Simulation summary

r²SCAN gives YMg₂Au₄Ga intermetallic (R3̄m) a volume per atom of 19 Å³/atom.

r2SCAN+rVV10 gives the scandium telluride Sc₂Te₃ (Fddd) a bulk elastic modulus of 42 GPa.

r2SCAN + SOC predicts that half-Heusler TiNiSn has a SO split-off energy of 0.027 eV, a spin splitting ΔEVB of 0.00 meV, a CB spin splitting of 4 meV and a CB spin-splitting coefficient α of 0.17 eV Å.

r2SCAN+rVV10 shifted to the HSE06 gap predicts that Ca2HfSe4 (Pbam) has a refractive index for 589 nm light polarised parallel to the a-axis of 2.82, a real part of the refractive index for E ∥ b at 589 nm of 2.79 and a nc(589 nm) of 3.18.